First-principles data

We ran HSE06 on a complex of a P-for-Si substitution and a vanadium-for-Si substitution in 4H-SiC (4H polytype, charge 0, spin 1, on the quasi-cubic site of Si and the quasi-cubic site of Si, about C1 symmetry, nucleus: V with 4 C at 2.01 to 2.06 Å, part of the defect and with the most spin) (remark: not checked against measurements; the sign means little, as η is near 1) and found that its ⁵¹V nuclear quadrupole coupling constant (NQCC) is 1.14 MHz and its asymmetry parameter of the electric-field-gradient (EFG) tensor is 0.99. We ran r2SCAN on dissolved Ga in Al [Fm-3m] (remark: this method missed its lab check on differences between solutes) and found that its Q_vac (equilibrium, from the most stable site) is 1.42 eV. We ran BEEF-vdW on rev-vdW-DF2 geometries on an ordered monolayer of the amine C10H6F17N (R-NH2 → RNH2*, R = 1H,1H,2H,2H-perfluorodecyl) on bare Cu(110) surface (2-molecule cell, 3.72 molecules/nm²) (remark: not checked against measurements) and found that its φ (uncoated substrate) is 4.66 eV. We ran rev-vdW-DF2 on the surface reaction Ta(NH2)I3(ads) + H(ads) → Ta(NH2)I2(ads) + HI(ads) on N-terminated ε-TaN(10-11) (remark: this method missed its lab check; the path's real top is probably higher; only an estimate, as no saddle converged) and found that its activation barrier from reactants adsorbed at infinite separation is 2.13 eV. When CHNH2* dissociation to CNH2* + H* on the (110) face of Al-terminated D0₂₃ (ZrAl3-type) ZrAl3 is calculated with RPBE//rev-vdW-DF2 (remark: not checked against measurements), the reaction energy E_rxn, non-interacting separate adsorbates is 0.05 eV. We ran LC-ωPBE-D3(BJ)/SMD//B3LYP-D4 on the cleavage of the Al–Sb bond by H3PO4 in water for the Al(OH)2(H2O)-SbH2 cluster model of AlSb (3 extra explicit H2O, [etchant] = 1 M, incoming ligand coordinates to the metal first) (remark: this method missed its lab check; the metal has fewer neighbors than in many solids, so may react far more easily than its film; the metal may hold too few waters; ωB97M-V's barriers on metals are below measured ones) and found that its ΔG‡(25 °C, largest rise from reactants or any earlier minimum) is 35.5 kJ mol⁻¹ and its log10 k (Eyring, per bond, k in s⁻¹, 25 °C, 1 M etchant) is 6.6. We ran HSE06 on an O vacancy near the interface of amorphous HfO2 on amorphous SiO2 (5.5 Å into the amorphous SiO2 from interface 1) (remark: one site in one model; a metastable level; this method missed its lab check) and found that its thermodynamic transition level ε(+2/+1) relative to the valence band maximum of amorphous HfO2 is 2.02 eV and its thermodynamic transition level ε(+1/0) relative to the valence band maximum of amorphous HfO2 is 0.77 eV. We ran HSE06 on Co on Ga's site in GaAlSb2 [P-4m2] (an ordered alloy, with the pure elements as reservoirs) (remark: a hybrid suits this metal reservoir poorly; not checked against measurements) and found that its formation energy with the Fermi level at midgap is 0.65 eV, its thermodynamically stable charge state at E_F = E_VBM + E_g/2 is -1 e, its energy of formation for net charge 0 with the electron chemical potential at the VBM is 1.11 eV and its energy of formation for net charge -1 with the electron chemical potential at the VBM is 1.20 eV. When the (C_O–Sc_Zr) defect complex in monoclinic ZrO2 (charge +1, spin 1, on the O site with 3 Zr at a mean 2.09 Å, about C1 symmetry, nucleus: Zr with 6 O at 2.04 to 2.33 Å and 1 C at 2.46 Å, 2.46 Å from the atom with the most spin) is calculated with HSE06 (remark: the isotropic part lacks core polarization), the ⁹¹Zr dipolar hyperfine term T (A∥ = a_iso + 2T) is -5.34 MHz. When an ordered monolayer of the carboxylic acid C13H23F3O2 (R-COOH → RCOO* + H*, R = 12,12,12-trifluorododecyl, H* on a surface anion) on bare GaN(10-10) (3.04 molecules per nm², 1 per cell) is calculated with r2SCAN+rVV10 on rev-vdW-DF2 geometries (remark: this kind of calculation missed its lab check; such changes were mostly too negative), the surface-dipole contribution to the work function change on coating (vacuum-level step, no band bending) is -0.76 eV. We ran HSE06 ΔSCF on r2SCAN+rVV10 geometries on a Si atom (in C6H16NSi; bonded to 2 H and N, and to 2 O of the surface) of reacted SiH3(NiPr2) (split into C6H16NSi (on Ga and O) and H (on Ga)) on clean β-Ga2O3(010) slab (adsorbate coverage of 0.73 per nm²) (remark: not checked against measurements; the surface is metastable, as it has a lower form; other products may be lower) and found that its Si 2p3/2 core-electron binding energy shift (ΔCEBE) relative to Si attached to 3 H and N in an isolated SiH3(NiPr2) molecule is 1.61 eV. We ran DD-PBE0 on HSE06 geometries on the (Mg_In–Mo_In) defect complex in bixbyite In2O3 [Ia-3, cubic] (charge +1, spin 1/2, on the In site with 6 O at a mean 2.18 Å and the In site with 6 O at a mean 2.19 Å, about C1 symmetry, nucleus: In with 6 O at 2.10 to 2.39 Å, 3.39 Å from the atom with the most spin) (remark: rough, as it's sensitive to the k-mesh; the isotropic part lacks core polarization) and found that its A_iso(¹¹⁵In) is 58.4 MHz and its anisotropic ¹¹⁵In hyperfine interaction constant b (A∥ = a + 2b) is 0.89 MHz. We ran G0W0@ωB97X-D3(BJ)//ωB97X-D3(BJ) on gaseous ZrCl2(NMe2)2 (name: dichlorobis(dimethylamido)zirconium) (remark: not checked against measurements) and found that its IE of occupied level 13, numbered from the top with degenerate levels merged is 15.9 eV, its IE of occupied level 14, numbered from the top with degenerate levels merged is 16.3 eV, its IE of occupied level 15, numbered from the top with degenerate levels merged is 20.3 eV, its IE of occupied level 16, numbered from the top with degenerate levels merged is 23.3 eV, its IE of occupied level 17, numbered from the top with degenerate levels merged is 23.6 eV and its IE of occupied level 18, numbered from the top with degenerate levels merged is 27.5 eV. When PH3 adsorbed on the clean GaP(110) surface (intact molecule, surface coverage 0.80 nm^-2) is calculated with r2SCAN+rVV10, the E_def(surface) is 0.15 eV, the adsorbate strain energy (distortion/interaction analysis) is 0.12 eV, the interaction energy between the deformed adsorbate and the deformed surface is -1.15 eV, the nonlocal correlation contribution to the adsorption energy (dispersion) is -0.17 eV, the adsorption-induced change in zero-point energy is 0.08 eV and the harmonic wavenumber of the highest-frequency adsorbate mode is 2479 1/cm. We ran r2SCAN on aluminum arsenide (AlAs) [F-43m, cubic] (constant hydrostatic P = 8 GPa, tension ∥ [100], other σ_ij relaxed, σ and ε referenced to the state under P alone) (remark: past the first instability in r2SCAN) and found that its smallest Christoffel matrix eigenvalue ρv² over all directions at 22.5% tensile strain is -1.6 GPa, its smallest Christoffel matrix eigenvalue ρv² over all directions at 25% tensile strain is -3.6 GPa and its smallest Christoffel matrix eigenvalue ρv² over all directions at 27.5% tensile strain is -5.2 GPa. When Li on Mg's site next to Na on Mg's site in MgO [Fm-3m] (charge 0, spin 1, about C2v symmetry, nucleus: Mg with 6 O at 2.03 to 2.13 Å, 2.03 Å from the atom with the most spin, mean of 2 alike) is calculated with PBEsol on HSE06 geometries (remark: HSE06, which gave the structure, may spread the hole too far), the magnesium-25 quadrupole coupling constant eQV_zz/h is -4.47 MHz and the local spin population from Voronoi analysis is -0.002 electrons. When a vanadium-for-Al substitution in intermetallic RuAl [Pm-3m, cubic] (rich limits from the elemental reference phases or the onset of spontaneous vacancy formation, neglecting secondary compound phases) is calculated with optB86b-vdW on r2SCAN geometries (remark: not checked against measurements), the dissolution energy of V from bulk V (Ru-rich) is -1.26 eV and the dissolution energy of V from bulk V (Al-rich) is 0.00 eV. We ran r2SCAN+rVV10 on a C atom (bonded to 2 H and C, and to Si of the surface) of intact adsorbed C2H4 on bare Si0.5Ge0.5(100), with buckled dimers (p(2×2)) (coverage 0.82 per nm²) (remark: one random arrangement of the alloy) and found that its bonded C–H distance is 1.09 angstrom, its bond distance R(C–C) is 1.55 angstrom, its length of the C-Si bond to the substrate is 1.94 angstrom and its Δz above the uppermost heavy atom of the adsorbate-free surface is 1.4 angstrom. We ran ωB97X-D3(BJ) on the transition state of the gas-phase protolysis Mo((CH3)3CN)2(N(CH3)2)2 + H2O2 → Mo((CH3)3CN)2(N(CH3)2)(OOH) + HN(CH3)2 (singlet path) and found that its magnitude of ν_imag is 787 1/cm and its net charge of the first reactant fragment from Hirshfeld population analysis is 0.16 e. When vanadium aluminum carbide (V2AlC) [P63/mmc, hexagonal] (Mₙ₊₁AXₙ structure, (10-10) plane sheared along [-12-10], remaining stresses relaxed to zero) is calculated with r2SCAN, the ΔV/V_0 at shear strain γ = 1.4% is 0.0 %, the ΔV/V_0 at shear strain γ = 3.5% is 0.0 %, the ΔV/V_0 at shear strain γ = 7% is 0.1 %, the ΔV/V_0 at shear strain γ = 10.5% is 0.2 %, the ΔV/V_0 at shear strain γ = 14% is 0.4 % and the ΔV/V_0 at shear strain γ = 17.5% is 0.7 %. We ran HSE06 on r2SCAN geometries on a Ga atom (bonded to 4 O; 3.47 Å from the defect) at an O vacancy (charge +2; the missing O was bonded to 2 Ga and 1 Zn; nearest metals Ga at 1.6 Å, Ga at 2.4 Å, Zn at 2.7 Å, Ga at 3.0 Å and Ga at 3.5 Å) in amorphous oxide with a metal composition of In:Ga:Zn = 1:4:1 (remark: such values missed their lab check; a learned potential made the glass; includes a lasting rearrangement of the glass) and found that its ⁷¹Ga quadrupolar coupling constant C_Q is -16.2 MHz. We ran r2SCAN on interstitial H near the interface of SiO2 on relaxed Si0.25Ge0.75(001) (site 8.6 Å into the Si0.25Ge0.75 layer from interface 1, +1 charge state bonded to 1 Ge + 1 Si, -1 charge state bonded to 1 Si) (remark: one site in one model; the same calculation in HSE06 missed its lab check) and found that its effective electron correlation energy, U_eff, of the defect in charge state 0 is -0.44 eV. When a C atom (bonded to O and Mo; one of 3 alike) of intact adsorbed Mo(CO)6 on bare C54-phase TiSi2(001) (adsorbate coverage of 0.64 per nm²) is calculated with r2SCAN on r2SCAN+rVV10 geometries (remark: the thin slab distorts; the surface is metastable, as it has a lower form; at best metastable, as a reacted form is lower), the Bader effective charge of carbon in the ground state is 0.89 e, the Bader charge on C in the core-hole state, including the charge of the hole is 0.26 e, the gain in QTAIM electron population of the adsorbate due to the core hole (exaggerates the charge transfer) is 0.86 and the spread of the C 1s initial-state shifts across like atoms (highest minus lowest) is 0.34 eV. When an O atom (bonded to 3 Ga; 3.32 Å from the defect) at interstitial H (charge -1; as a hydroxyl; nearest metals Ga at 2.3 Å, Zn at 2.5 Å, Ga at 2.7 Å, Zn at 2.8 Å and Ga at 2.9 Å) in amorphous Ga-Zn mixed oxide with a molar Ga-to-Zn ratio of 2:1 is calculated with r2SCAN (remark: not checked against measurements; a learned potential made the glass; metals trap two of the electrons; without the cell's charged background, about 0.2 eV higher per unit of positive charge; with the core hole its sign may differ), the initial-state ΔBE(O 1s) vs. the O mean in the defect-free film is 0.12 eV and the initial-state O 1s core-level binding energy shift relative to the same atom in the defect-free structure is -0.10 eV.